Simulation summary

* hexagonal Hf(10-10) deposited on monoclinic HfS3(001): r²SCAN+rVV10 shortest interatomic distance across the interface 2.46 Å, interface dipole barrier -0.432 eV